Relaxed structures from a DFT study of an ordered monolayer of the carboxylic acid C19H38O2 (R-COOH → RCOO* + H*, R = octadecyl, H* on a surface anion) on bare tetragonal SrTiO3(001), TiO2-ended

They can include metastable forms, forms that only their symmetry keeps from distorting, and reference structures, such as a clean host or a free molecule. Many lattices were held, and may come from another functional. Learned potentials proposed many of the starting structures, and made any amorphous part.

A slab (57 C, 114 H, 38 O, 8 Sr and 12 Ti atoms), relaxed in rev-vdW-DF2 with the first 20 atoms held:
229
Lattice="5.5023 0 0 0 11.0046 0 0 0 54" pbc="T T F"
O 1.368 1.44 1.019
O 4.113 1.425 1.011
O 1.376 4.192 1.007
O 4.133 4.176 1
O 1.368 6.943 1.019
O 4.113 6.927 1.011
O 1.376 9.694 1.007
O 4.133 9.678 1
Ti 2.747 2.672 1.094
Ti 5.495 5.42 1.092
Ti 2.747 8.175 1.094
Ti 5.495 10.922 1.092
Sr 5.501 2.709 2.84
Sr 2.739 5.46 2.839
Sr 5.501 8.211 2.84
Sr 2.739 10.963 2.839
O 5.492 0.015 2.94
O 2.755 2.787 2.94
O 5.492 5.518 2.94
O 2.755 8.289 2.94
O 1.315 1.459 4.839
O 1.308 6.949 4.812
O 4.072 1.331 4.871
Ti 2.722 2.721 4.937
O 1.45 4.195 4.948
O 4.071 6.834 4.898
Ti 2.724 8.205 4.922
O 1.426 9.704 4.926
Ti 5.479 10.992 4.929
O 4.186 4.082 4.991
Ti 5.491 5.478 4.954
O 4.175 9.592 5.004
Sr 2.689 0.023 6.777
Sr 0.001 8.21 6.794
O 0.097 0.175 6.885
O 2.75 2.596 6.919
Sr 5.455 2.759 6.851
Sr 2.709 5.513 6.88
O 0.096 5.607 6.885
O 2.645 8.103 6.866
O 4.06 9.736 8.343
O 1.245 3.965 8.705
O 4.019 4.24 8.687
O 4.297 7.014 8.742
O 1.305 9.463 8.711
Ti 2.832 8.323 8.8
Ti 5.5 10.789 8.801
Ti 2.661 2.901 8.875
Ti 5.355 5.521 8.899
O 1.712 1.089 8.991
O 4.525 1.571 9.026
O 1.65 6.677 9.023
H 5.021 2.101 9.686
H 2.111 0.73 9.867
H 2.021 6.259 9.895
O 3.327 8.806 10.699
O 5.034 10.301 10.728
O 2.733 2.817 10.871
O 5.501 5.425 10.856
C 4.164 9.561 11.304
O 2.421 0.654 11.409
O 2.14 5.871 11.396
C 2.51 1.864 11.727
C 0.942 5.699 11.717
C 4.157 9.571 12.817
H 2.047 9.206 13.012
H 3.961 5.249 13.071
H 5.126 9.14 13.139
H 4.195 10.632 13.12
C 2.319 2.27 13.171
H 2.163 3.359 13.223
C 0.524 5.893 13.154
H 0.266 6.968 13.238
H 0.233 1.714 13.288
H 3.041 7.768 13.252
C 2.984 8.848 13.477
H 5.094 3.983 13.569
H 1.352 0.408 13.67
H 3.267 2.059 13.704
C 4.862 5.059 13.68
C 1.176 1.487 13.823
H 1.425 5.756 13.775
C 2.938 9.087 14.991
C 4.625 5.392 15.155
H 4.367 6.466 15.246
H 0.849 8.564 15.218
H 2.822 10.171 15.187
C 1.017 1.787 15.309
H 2.579 4.699 15.346
H 3.911 8.806 15.444
H 4.452 1.157 15.461
H 0.813 2.865 15.459
H 1.963 7.236 15.551
H 3.794 3.482 15.748
H 0.077 5.273 15.709
C 1.817 8.323 15.701
H 1.977 1.59 15.826
H 0.12 10.889 15.819
C 3.554 4.558 15.852
C 5.417 0.963 15.97
C 1.715 8.614 17.2
C 3.413 4.905 17.334
H 3.192 5.985 17.44
H 5.141 8.032 17.407
H 1.545 9.698 17.355
C 5.269 1.253 17.461
H 3.202 0.635 17.635
H 5.069 2.332 17.608
H 1.361 4.26 17.562
H 2.687 8.392 17.684
H 4.389 4.75 17.837
H 0.786 6.736 17.754
H 2.552 3.012 17.934
C 0.609 7.82 17.9
H 0.732 1.057 17.969
H 4.367 10.362 17.993
C 4.17 0.438 18.138
C 2.34 4.092 18.054
C 0.489 8.117 19.397
C 2.22 4.421 19.541
H 0.303 9.199 19.545
C 4.038 0.74 19.629
H 3.921 7.514 19.597
H 2.013 5.502 19.665
H 1.969 0.135 19.822
H 3.846 1.822 19.769
H 0.163 3.787 19.756
H 1.46 7.911 19.89
H 3.197 4.245 20.035
H 5.081 6.231 19.954
H 5.007 0.541 20.129
H 1.345 2.529 20.124
C 4.891 7.314 20.095
H 3.13 9.859 20.181
C 1.138 3.609 20.252
C 2.939 10.941 20.32
C 4.765 7.618 21.589
C 1.013 3.929 21.74
H 4.576 8.7 21.73
C 2.815 0.246 21.81
H 2.696 7.013 21.791
H 2.625 1.328 21.947
H 4.454 3.305 21.943
H 0.812 5.01 21.87
H 0.748 10.646 22.011
H 0.234 7.418 22.086
H 1.986 3.744 22.239
H 3.857 5.733 22.152
H 3.786 0.048 22.308
H 0.125 2.038 22.311
C 3.667 6.816 22.288
C 5.426 3.12 22.443
H 1.909 9.367 22.372
C 1.719 10.449 22.508
C 3.542 7.126 23.781
C 5.297 3.437 23.931
H 3.351 8.208 23.918
H 1.474 6.521 23.986
C 1.597 10.763 23.998
H 1.408 0.841 24.132
H 3.235 2.812 24.136
H 5.097 4.518 24.062
H 5.031 10.161 24.205
H 2.636 5.242 24.349
H 4.513 6.929 24.278
H 0.767 3.252 24.43
H 4.409 1.547 24.505
C 2.445 6.325 24.483
H 2.569 10.566 24.494
C 4.208 2.629 24.634
H 0.691 8.881 24.564
C 0.501 9.964 24.7
C 2.322 6.638 25.975
C 4.083 2.95 26.123
H 2.131 7.721 26.11
H 3.879 4.031 26.25
H 0.253 6.036 26.187
C 0.383 10.279 26.19
H 0.193 0.357 26.324
H 2.023 2.32 26.34
H 3.818 9.678 26.408
H 1.415 4.755 26.545
H 3.294 6.443 26.471
H 5.058 2.77 26.618
H 3.203 1.059 26.708
C 1.226 5.838 26.68
H 1.356 10.083 26.683
C 2.999 2.141 26.834
H 4.98 8.397 26.759
C 4.792 9.48 26.897
C 1.11 6.152 28.172
C 2.881 2.468 28.322
H 0.92 7.234 28.307
H 2.674 3.549 28.445
H 4.546 5.546 28.393
C 4.685 9.793 28.389
H 4.493 10.875 28.524
H 0.825 1.831 28.552
H 2.621 9.187 28.627
H 0.209 4.269 28.749
H 2.085 5.957 28.663
H 3.86 2.294 28.812
H 2.011 0.578 28.922
C 0.019 5.352 28.883
H 0.161 9.601 28.872
C 1.804 1.659 29.043
H 3.79 7.908 28.961
C 3.601 8.99 29.105
C 5.407 5.668 30.375
C 1.686 1.991 30.532
H 5.213 6.749 30.503
H 1.475 3.071 30.646
H 3.332 5.04 30.615
C 3.504 9.296 30.6
H 3.302 10.374 30.738
H 5.122 1.333 30.777
H 0.88 5.479 30.862
H 1.437 8.647 30.856
H 2.663 1.822 31.022
H 4.517 3.778 31.005
C 4.317 4.86 31.076
H 4.485 9.111 31.076
H 0.825 0.096 31.186
C 0.607 1.175 31.242
H 2.638 7.394 31.227
C 2.428 8.473 31.307
H 4.24 5.119 32.144
H 0.524 1.447 32.306
H 2.358 8.724 32.377

A slab (57 C, 114 H, 38 O, 8 Sr and 12 Ti atoms), relaxed in rev-vdW-DF2 with the first 20 atoms held:
229
Lattice="5.5023 0 0 0 11.0046 0 0 0 54" pbc="T T F"
O 1.368 1.44 1.019
O 4.113 1.425 1.011
O 1.376 4.192 1.007
O 4.133 4.176 1
O 1.368 6.943 1.019
O 4.113 6.927 1.011
O 1.376 9.694 1.007
O 4.133 9.678 1
Ti 2.747 2.672 1.094
Ti 5.495 5.42 1.092
Ti 2.747 8.175 1.094
Ti 5.495 10.922 1.092
Sr 5.501 2.709 2.84
Sr 2.739 5.46 2.839
Sr 5.501 8.211 2.84
Sr 2.739 10.963 2.839
O 5.492 0.015 2.94
O 2.755 2.787 2.94
O 5.492 5.518 2.94
O 2.755 8.289 2.94
O 4.025 4.229 4.823
O 4.235 1.475 4.95
O 1.286 4.059 4.912
Ti 5.468 5.446 4.913
O 4.182 6.97 4.916
Ti 2.729 8.251 4.919
O 1.296 9.557 4.861
O 4.037 9.738 4.866
O 1.47 1.306 4.974
Ti 2.748 2.722 4.961
O 1.43 6.825 4.989
Ti 5.475 10.978 4.957
Sr 5.445 8.272 6.732
Sr 2.737 5.471 6.789
Sr 2.71 0.007 6.891
Sr 5.467 2.762 6.894
O 2.853 2.857 6.888
O 5.375 5.363 6.873
O 2.833 8.416 6.899
O 0.026 10.847 6.911
O 1.272 7.004 8.367
O 4.034 1.213 8.706
O 1.286 1.49 8.691
O 1.549 4.274 8.733
O 4.026 6.688 8.747
Ti 0.045 5.579 8.791
Ti 2.722 8.053 8.805
Ti 5.45 0.172 8.914
Ti 2.608 2.799 8.909
O 4.415 3.906 9.045
O 4.546 9.265 8.965
O 1.846 9.816 9.091
H 5.131 8.768 9.575
H 4.777 3.476 9.915
H 2.324 10.25 9.869
O 0.512 6.068 10.717
O 2.254 7.526 10.763
O 2.698 2.756 10.857
O 5.414 10.961 10.85
C 1.37 6.797 11.327
O 3.215 10.637 11.288
O 4.861 3.025 11.409
C 4.403 10.714 11.646
C 3.654 2.92 11.728
C 1.324 6.829 12.843
H 1.172 2.429 13.126
H 4.774 6.199 13.076
H 1.192 7.892 13.124
C 4.776 10.534 13.107
C 3.246 3.06 13.173
H 0.438 4.891 13.241
H 2.338 6.57 13.201
H 0.33 10.223 13.173
H 2.973 4.127 13.302
H 2.311 1.123 13.459
C 0.262 5.95 13.504
H 4.045 8.543 13.542
H 2.802 9.789 13.462
H 4.73 0.537 13.562
C 2.097 2.185 13.677
H 4.154 2.907 13.78
C 3.822 9.588 13.832
C 0.231 6.136 15.026
C 1.933 2.401 15.184
H 3.683 5.489 15.286
H 0.051 7.204 15.259
C 3.842 9.733 15.349
H 5.387 1.729 15.412
H 1.704 3.468 15.376
H 1.229 5.903 15.448
H 4.877 4.212 15.538
H 1.804 9.063 15.562
H 3.656 10.793 15.609
H 1.092 0.464 15.671
H 2.908 2.218 15.681
C 4.677 5.283 15.733
H 3.002 7.793 15.832
H 4.846 9.496 15.754
C 0.877 1.534 15.863
C 2.79 8.862 16.029
C 4.601 5.513 17.245
C 0.802 1.782 17.37
H 4.41 6.585 17.445
H 2.542 4.879 17.465
C 2.686 9.099 17.532
H 4.259 1.127 17.62
H 0.6 2.856 17.553
H 3.721 3.596 17.749
H 0.085 5.294 17.7
H 0.629 8.461 17.713
H 2.484 10.172 17.717
H 1.795 1.585 17.822
C 3.525 4.67 17.935
H 5.458 10.87 17.915
H 1.807 7.184 18.031
H 3.664 8.891 18.01
C 5.248 0.94 18.082
C 1.603 8.259 18.202
C 3.424 4.915 19.443
C 5.16 1.214 19.583
H 3.229 5.989 19.628
H 4.952 2.289 19.748
H 1.363 4.284 19.653
C 1.482 8.526 19.7
H 3.111 0.559 19.811
H 4.404 4.704 19.915
H 4.926 7.891 19.894
H 1.277 9.602 19.865
H 2.539 3.004 19.958
H 0.645 1.025 20.05
C 2.342 4.08 20.131
H 4.308 10.304 20.128
H 0.603 6.616 20.215
H 2.458 8.329 20.188
C 4.095 0.375 20.288
C 0.4 7.693 20.38
C 2.233 4.342 21.635
C 3.989 0.654 21.786
H 0.173 3.71 21.848
H 2.036 5.418 21.807
H 3.777 1.73 21.945
C 0.286 7.967 21.877
H 1.937 -0.001 21.997
H 0.084 9.044 22.039
H 3.212 4.139 22.114
H 3.729 7.336 22.081
H 1.351 2.435 22.167
H 4.97 0.468 22.265
C 1.151 3.512 22.33
H 3.131 9.746 22.328
H 4.908 6.061 22.404
H 1.263 7.77 22.362
C 2.917 10.822 22.483
C 4.707 7.138 22.565
C 1.041 3.789 23.83
C 2.799 0.103 23.979
H 4.482 3.159 24.044
H 0.842 4.867 23.991
H 2.587 1.179 24.132
C 4.596 7.418 24.062
H 4.396 8.496 24.221
H 0.747 10.453 24.185
H 2.019 3.591 24.312
H 2.537 6.787 24.27
H 0.158 1.887 24.375
C 5.46 2.965 24.529
H 0.072 7.222 24.545
H 1.94 9.197 24.528
H 3.779 10.924 24.465
H 3.717 5.516 24.602
C 1.725 10.273 24.675
C 3.515 6.594 24.756
C 5.347 3.254 26.027
H 3.284 2.633 26.238
H 5.151 4.333 26.18
C 1.603 10.569 26.169
H 1.394 0.643 26.314
C 3.404 6.885 26.251
H 3.209 7.965 26.402
H 5.05 9.925 26.38
H 0.821 3.056 26.513
H 1.342 6.266 26.463
H 4.456 1.358 26.583
C 4.259 2.439 26.727
H 4.38 6.688 26.737
H 0.735 8.666 26.732
H 2.581 10.387 26.659
H 2.515 4.99 26.804
C 0.525 9.745 26.871
C 2.318 6.071 26.951
C 4.144 2.739 28.222
H 2.081 2.118 28.437
H 3.947 3.82 28.365
C 2.208 6.373 28.444
C 0.407 10.055 28.363
H 0.202 0.13 28.498
H 2.014 7.454 28.586
H 3.852 9.418 28.584
H 5.12 2.547 28.71
H 0.145 5.757 28.666
H 3.254 0.847 28.791
C 3.057 1.928 28.928
H 3.185 6.178 28.929
H 5.036 8.16 28.946
H 1.385 9.874 28.852
H 1.317 4.483 29.009
C 4.83 9.241 29.076
C 1.122 5.564 29.152
C 2.938 2.239 30.421
H 2.741 3.319 30.552
C 1.012 5.87 30.646
C 4.709 9.562 30.566
H 0.861 1.61 30.65
H 4.501 10.641 30.689
H 0.805 6.948 30.78
H 2.641 8.907 30.802
H 3.91 2.049 30.912
H 4.448 5.211 30.882
H 2.044 0.346 31.043
C 1.845 1.428 31.115
H 1.99 5.689 31.129
H 0.183 9.386 31.058
H 3.841 7.663 31.205
H 0.15 3.966 31.272
C 5.436 5.044 31.344
C 3.627 8.742 31.268
H 1.763 1.685 32.183
H 3.542 9.007 32.334
H 5.353 5.301 32.412

A slab (57 C, 114 H, 38 O, 8 Sr and 12 Ti atoms), relaxed in rev-vdW-DF2 with the first 20 atoms held:
229
Lattice="5.5023 0 0 0 11.0046 0 0 0 54" pbc="T T F"
O 1.368 1.44 1.019
O 4.113 1.425 1.011
O 1.376 4.192 1.007
O 4.133 4.176 1
O 1.368 6.943 1.019
O 4.113 6.927 1.011
O 1.376 9.694 1.007
O 4.133 9.678 1
Ti 2.747 2.672 1.094
Ti 5.495 5.42 1.092
Ti 2.747 8.175 1.094
Ti 5.495 10.922 1.092
Sr 5.501 2.709 2.84
Sr 2.739 5.46 2.839
Sr 5.501 8.211 2.84
Sr 2.739 10.963 2.839
O 5.492 0.015 2.94
O 2.755 2.787 2.94
O 5.492 5.518 2.94
O 2.755 8.289 2.94
O 1.512 1.288 4.906
O 4.264 1.525 4.939
Ti 2.767 2.712 4.921
O 1.246 4.017 4.949
O 3.98 4.256 4.882
Ti 5.493 5.453 4.916
O 1.452 6.764 4.932
O 4.226 7.001 4.896
O 1.254 9.541 4.881
O 4.018 9.786 4.937
Ti 5.497 10.968 4.922
Ti 2.746 8.218 4.986
Sr 2.788 5.551 6.833
Sr 5.486 8.224 6.794
O 2.731 8.284 6.847
O 0.111 0.04 6.902
Sr 0.018 2.74 6.898
O 2.785 2.771 6.942
O 5.364 5.443 6.887
Sr 2.702 10.915 6.865
O 1.318 7.031 8.52
O 4.221 9.476 8.557
O 1.571 4.3 8.697
O 3.907 1.214 8.777
Ti 0.234 5.57 8.79
O 4.039 6.803 8.848
Ti 5.268 10.897 8.814
Ti 2.764 2.728 8.856
O 1.118 1.603 9.005
O 1.542 9.85 8.998
O 4.4 3.919 9.089
Ti 2.844 8.072 9.121
H 1.982 10.284 9.765
H 0.715 2.037 9.85
H 4.777 3.593 9.952
O 0.336 5.865 10.767
O 5.168 10.746 10.843
O 2.671 2.889 10.886
O 2.094 7.291 10.946
O 3.331 9.412 10.982
O 0.442 2.798 11.193
C 1.076 6.695 11.407
C 4.192 10.198 11.477
C 1.616 2.994 11.622
C 0.646 6.96 12.835
H 5.099 7.312 12.771
H 4.927 1.464 13.049
H 2.933 5.148 12.993
C 4.03 10.508 12.955
C 1.806 3.286 13.089
H 1.492 8.922 13.083
H 2.986 10.856 13.076
H 3.933 3.714 13.228
H 0.585 5.983 13.35
H 0.532 0.146 13.446
H 0.851 3.696 13.457
C 2.974 4.177 13.521
H 2.574 7.613 13.533
H 4.066 9.538 13.485
C 4.995 0.501 13.584
H 1.911 2.296 13.577
C 1.52 7.944 13.595
C 2.884 4.382 15.038
C 4.696 0.678 15.076
C 1.115 8.091 15.059
H 0.057 8.416 15.128
H 3.643 1.005 15.198
H 3.793 6.348 15.172
H 0.015 2.665 15.305
H 1.858 4.727 15.281
H 1.934 10.073 15.331
H 2.983 3.398 15.539
H 4.909 5.018 15.521
H 1.157 7.102 15.557
H 4.762 10.701 15.585
H 1.162 1.367 15.657
C 3.867 5.364 15.674
H 3.059 8.765 15.711
C 0.105 1.675 15.789
C 2.001 9.079 15.814
C 3.588 5.527 17.172
C 5.314 1.822 17.281
H 2.53 5.832 17.303
C 1.665 9.213 17.296
H 4.257 2.127 17.418
H 4.402 7.521 17.403
H 0.607 9.523 17.409
H 2.487 0.196 17.527
H 0.634 3.816 17.469
H 3.674 4.539 17.666
H 5.409 0.837 17.779
H 1.78 2.526 17.847
H 0.043 6.229 17.789
H 1.743 8.223 17.785
C 4.484 6.532 17.895
H 3.624 9.902 17.9
C 0.723 2.834 17.975
C 2.566 10.212 18.02
C 4.14 6.673 19.38
C 0.42 3.002 19.463
H 3.076 6.965 19.48
C 2.248 10.359 19.506
H 4.863 3.306 19.587
H 4.927 8.675 19.626
H 1.188 10.659 19.625
H 3.055 1.35 19.718
H 1.231 5.001 19.653
H 4.226 5.684 19.872
H 0.512 2.022 19.97
H 2.379 3.717 20.047
H 0.575 7.394 20.026
H 2.338 9.373 20.002
H 4.203 0.064 20.105
C 5.012 7.687 20.121
C 3.142 0.366 20.219
C 1.319 4.021 20.161
C 0.995 4.186 21.645
C 4.66 7.833 21.602
C 2.817 0.522 21.703
H 3.595 8.125 21.699
H 1.754 0.817 21.815
H 5.435 4.483 21.755
H 5.444 9.837 21.837
H 3.611 2.524 21.911
H 1.792 6.188 21.857
H 4.747 6.847 22.1
H 1.083 3.205 22.152
H 1.095 8.561 22.239
H 2.908 10.543 22.205
H 4.765 1.246 22.307
H 2.942 4.908 22.259
C 0.029 8.853 22.336
C 3.702 1.542 22.416
C 1.879 5.206 22.361
C 1.537 5.362 23.843
C 5.185 9.003 23.818
C 3.368 1.7 23.898
H 0.472 5.656 23.942
H 4.12 9.295 23.917
H 0.47 0.004 24.042
H 2.305 1.993 24.003
H 4.159 3.704 24.111
H 2.324 7.366 24.067
H 1.624 4.379 24.345
H 5.274 8.02 24.319
H 3.459 0.718 24.402
H 1.621 9.732 24.448
H 5.311 2.428 24.516
H 3.476 6.089 24.473
C 0.556 10.025 24.545
C 4.247 2.723 24.616
C 2.411 6.383 24.569
C 2.061 6.535 26.049
C 0.209 10.182 26.026
C 3.902 2.879 26.096
H 0.997 6.831 26.144
H 4.648 10.479 26.123
H 1.007 1.179 26.25
H 2.838 3.175 26.193
H 4.696 4.881 26.323
H 2.856 8.536 26.279
H 2.144 5.551 26.55
H 0.293 9.199 26.529
H 3.986 1.896 26.599
H 0.338 3.6 26.735
H 3.999 7.254 26.691
H 2.149 10.9 26.664
C 1.085 0.196 26.754
C 4.776 3.898 26.826
C 2.935 7.552 26.781
C 0.728 0.353 28.232
H 5.168 0.658 28.319
C 4.417 4.051 28.304
C 2.576 7.706 28.259
H 1.513 8.011 28.346
H 3.355 4.356 28.39
H 1.54 2.347 28.467
H 5.231 6.043 28.544
H 3.392 9.698 28.491
H 0.798 10.373 28.734
H 4.487 3.064 28.802
H 2.647 6.721 28.758
H 2.666 1.056 28.893
H 4.513 8.404 28.924
C 1.604 1.364 28.972
H 0.852 4.749 28.97
C 5.293 5.058 29.047
C 3.452 8.715 28.999
C 1.232 1.527 30.447
H 0.173 1.839 30.519
C 4.918 5.219 30.521
C 3.077 8.884 30.472
H 2.018 9.199 30.539
H 3.859 5.533 30.59
H 2.067 3.527 30.701
H 3.918 10.882 30.717
H 0.256 7.216 30.777
H 1.292 0.544 30.95
H 4.973 4.235 31.022
H 3.132 7.903 30.978
H 3.172 2.218 31.166
C 2.116 2.535 31.178
H 5.016 9.571 31.198
C 3.961 9.893 31.202
H 1.353 5.903 31.255
C 0.298 6.225 31.258
H 1.815 2.653 32.231
H 5.491 6.347 32.308
H 3.654 10.02 32.253

A slab (19 C, 38 H, 18 O, 4 Sr and 6 Ti atoms), relaxed in rev-vdW-DF2 with the first 10 atoms held:
85
Lattice="5.5023 0 0 0 5.5023 0 0 0 54" pbc="T T F"
O 1.368 1.44 1.019
O 4.113 1.425 1.011
O 1.376 4.192 1.007
O 4.133 4.176 1
Ti 2.747 2.672 1.094
Ti 5.495 5.42 1.092
Sr 5.501 2.709 2.84
Sr 2.739 5.46 2.839
O 5.492 0.015 2.94
O 2.755 2.787 2.94
O 1.338 4.107 4.799
O 1.402 1.36 4.902
Ti 2.727 2.718 4.938
O 4.084 4.183 4.917
Ti 5.501 5.441 4.933
O 4.154 1.426 5.023
Sr 5.491 2.735 6.838
Sr 2.708 5.455 6.808
O 2.607 2.926 6.883
O 0.173 5.368 6.887
O 4.068 1.321 8.365
Ti 5.343 0.01 8.825
O 1.324 1.521 8.778
Ti 2.752 2.594 8.826
O 4.267 4.083 8.782
O 1.588 4.344 9.232
H 2.204 4.956 9.69
O 3.352 2.21 10.742
O 4.984 0.625 10.766
C 4.308 1.568 11.303
H 0.052 3.827 11.908
H 1.239 2.592 12.359
C 4.67 1.999 12.698
C 0.288 3.061 12.668
H 3.773 2.437 13.161
H 4.988 1.126 13.291
H 1.472 5.482 13.313
C 0.417 3.729 14.037
H 2.524 4.253 14.024
C 1.544 4.756 14.147
H 4.959 4.229 14.274
H 2.59 1.738 14.827
H 0.55 2.957 14.821
C 1.507 5.495 15.487
H 0.528 0.503 15.588
H 3.606 0.513 15.593
C 2.623 1.019 15.666
H 3.669 3.503 16.297
H 1.545 4.758 16.313
C 2.542 1.787 16.984
H 1.565 2.308 17.043
H 4.644 2.281 17.12
C 3.668 2.806 17.158
H 2.554 1.074 17.831
H 4.732 5.303 17.769
C 3.574 3.607 18.456
H 2.604 4.143 18.484
H 0.178 4.076 18.617
C 4.711 4.613 18.635
H 0.274 1.612 19.25
H 3.559 2.911 19.318
H 3.638 0.46 19.943
C 4.606 5.422 19.928
H 1.21 0.382 20.109
C 0.242 0.922 20.117
H 1.319 3.415 20.747
H 4.578 4.731 20.792
C 0.126 1.732 21.408
H 4.665 2.28 21.41
H 2.233 2.177 21.615
C 1.27 2.725 21.612
H 2.353 5.213 22.244
H 0.082 1.04 22.271
C 1.147 3.539 22.901
H 0.188 4.093 22.893
H 3.257 3.97 23.118
C 2.297 4.524 23.11
H 3.411 1.518 23.748
H 1.093 2.85 23.767
H 1.221 0.393 24.386
C 2.178 5.34 24.397
C 3.336 0.816 24.595
H 4.297 0.279 24.664
H 2.12 4.651 25.26
H 3.217 1.41 25.514

A slab (19 C, 38 H, 18 O, 4 Sr and 6 Ti atoms), relaxed in rev-vdW-DF2 with the first 10 atoms held:
85
Lattice="5.5023 0 0 0 5.5023 0 0 0 54" pbc="T T F"
O 1.368 1.44 1.019
O 4.113 1.425 1.011
O 1.376 4.192 1.007
O 4.133 4.176 1
Ti 2.747 2.672 1.094
Ti 5.495 5.42 1.092
Sr 5.501 2.709 2.84
Sr 2.739 5.46 2.839
O 5.492 0.015 2.94
O 2.755 2.787 2.94
O 1.307 4.079 4.794
O 1.395 1.341 4.903
Ti 2.77 2.762 4.938
O 4.06 4.181 4.918
Ti 0.045 5.481 4.934
O 4.146 1.422 5.026
Sr 2.768 0.014 6.837
Sr 0.044 2.791 6.81
O 2.571 2.894 6.882
O 0.138 5.332 6.887
O 4.176 1.431 8.37
Ti 5.488 0.158 8.828
O 1.408 1.251 8.774
Ti 2.9 2.744 8.824
O 3.993 4.169 8.777
O 1.163 3.924 9.232
H 0.544 3.297 9.661
O 3.321 2.195 10.749
O 4.951 0.603 10.778
C 4.214 1.488 11.333
H 5.349 3.709 12.115
H 1.047 2.462 12.506
C 4.484 1.825 12.777
C 0.087 2.903 12.833
H 3.559 2.224 13.222
H 4.794 0.924 13.33
H 1.265 5.273 13.519
C 0.215 3.513 14.228
H 2.319 4.041 14.217
C 1.34 4.543 14.349
H 4.756 3.997 14.491
H 2.409 1.514 15.021
H 0.364 2.714 14.98
C 1.312 5.278 15.69
H 0.336 0.292 15.796
H 3.415 0.282 15.793
C 2.435 0.796 15.863
H 3.485 3.284 16.499
H 1.351 4.542 16.516
C 2.359 1.566 17.182
H 1.383 2.088 17.241
H 4.461 2.06 17.317
C 3.485 2.584 17.357
H 2.369 0.853 18.028
H 4.545 5.08 17.98
C 3.389 3.379 18.659
H 2.418 3.912 18.69
H 5.494 3.854 18.828
C 4.523 4.388 18.844
H 0.085 1.385 19.469
H 3.375 2.679 19.518
H 3.443 0.233 20.149
C 4.411 5.195 20.138
H 1.014 0.156 20.335
C 0.046 0.696 20.335
H 1.115 3.191 20.98
H 4.378 4.503 21.001
C 5.421 1.505 21.626
H 4.457 2.051 21.62
C 1.059 2.5 21.844
H 2.023 1.953 21.856
H 5.369 0.813 22.488
H 2.134 4.984 22.492
C 0.919 3.31 23.133
H 5.461 3.861 23.115
H 3.024 3.748 23.389
C 2.063 4.299 23.359
H 3.169 1.292 24.015
H 0.855 2.62 23.997
H 0.961 0.175 24.607
C 1.916 5.12 24.641
C 3.072 0.593 24.862
H 4.029 0.055 24.957
H 1.837 4.433 25.505
H 2.932 1.191 25.777

A slab (19 C, 38 H, 18 O, 4 Sr and 6 Ti atoms), relaxed in rev-vdW-DF2 with the first 10 atoms held:
85
Lattice="5.5023 0 0 0 5.5023 0 0 0 54" pbc="T T F"
O 1.368 1.44 1.019
O 4.113 1.425 1.011
O 1.376 4.192 1.007
O 4.133 4.176 1
Ti 2.747 2.672 1.094
Ti 5.495 5.42 1.092
Sr 5.501 2.709 2.84
Sr 2.739 5.46 2.839
O 5.492 0.015 2.94
O 2.755 2.787 2.94
O 4.169 1.433 4.792
O 1.407 1.361 4.895
Ti 2.747 2.689 4.934
O 4.087 4.18 4.924
Ti 5.466 5.471 4.937
O 1.343 4.113 5.028
Sr 5.453 2.703 6.809
Sr 2.725 5.478 6.831
O 5.366 0.189 6.882
O 2.916 2.596 6.886
O 1.319 4.071 8.362
O 4.076 4.266 8.745
O 1.516 1.325 8.792
Ti 2.59 2.75 8.826
Ti 5.499 5.338 8.82
O 4.333 1.582 9.251
H 4.945 2.196 9.71
O 2.279 3.431 10.737
O 0.61 4.952 10.737
C 1.723 4.496 11.177
H 3.391 0.099 11.737
H 1.229 1.51 11.967
C 2.459 5.275 12.242
C 1.697 0.968 12.804
H 2.786 4.569 13.028
H 2.421 1.669 13.252
H 4.732 2.182 13.353
H 5.471 5.323 13.45
C 0.634 0.614 13.844
C 5.303 1.834 14.238
H 0.48 2.669 14.502
H 1.125 0.192 14.744
H 2.885 3.091 14.876
H 3.687 0.726 15.167
C 4.347 1.584 15.404
C 3.491 2.801 15.757
H 4.151 3.666 15.964
H 4.932 1.279 16.294
H 1.03 3.983 16.366
H 1.935 1.679 16.759
C 2.562 2.572 16.95
C 1.658 3.768 17.252
H 2.281 4.67 17.408
H 3.169 2.333 17.845
H 4.688 4.917 17.864
H 0.15 2.642 18.322
C 0.757 3.558 18.469
C 5.329 4.739 18.749
H 0.431 0.157 18.875
H 2.852 0.369 19.369
H 1.385 3.366 19.361
H 3.85 3.614 19.86
C 4.447 4.541 19.981
C 3.504 0.212 20.251
H 4.099 1.141 20.357
H 1.035 1.345 20.888
H 5.088 4.374 20.868
H 2.044 4.595 21.39
C 2.637 0.023 21.495
C 1.693 1.195 21.766
H 2.286 2.126 21.863
H 4.732 2.33 22.409
H 3.291 5.37 22.375
H 0.241 0.077 22.916
C 0.833 1.008 23.016
C 5.391 2.18 23.287
H 0.48 3.111 23.387
H 1.491 0.857 23.895
H 2.923 3.346 23.949
H 3.936 1.065 24.432
C 4.531 1.992 24.537
C 3.598 3.173 24.804
H 4.172 4.101 24.964
H 5.191 1.833 25.41
H 2.973 3.007 25.696

A slab (16 O, 4 Sr and 6 Ti atoms), relaxed in rev-vdW-DF2 with the first 10 atoms held:
26
Lattice="5.5023 0 0 0 5.5023 0 0 0 54" pbc="T T F"
O 1.368 1.44 1.019
O 4.113 1.425 1.011
O 1.376 4.192 1.007
O 4.133 4.176 1
Ti 2.747 2.672 1.094
Ti 5.495 5.42 1.092
Sr 5.501 2.709 2.84
Sr 2.739 5.46 2.839
O 5.492 0.015 2.94
O 2.755 2.787 2.94
O 1.53 1.252 4.904
O 4.287 1.575 4.914
Ti 2.759 2.671 4.914
O 1.21 4.003 4.916
O 3.955 4.326 4.921
Ti 5.484 5.421 4.913
O 5.497 0.028 6.886
O 2.742 2.77 6.887
Sr 5.501 2.719 6.996
Sr 2.74 5.469 6.995
O 1.354 1.437 8.843
O 4.108 1.414 8.84
Ti 2.744 2.688 8.752
O 1.381 4.189 8.837
O 4.129 4.166 8.835
Ti 5.496 5.442 8.75
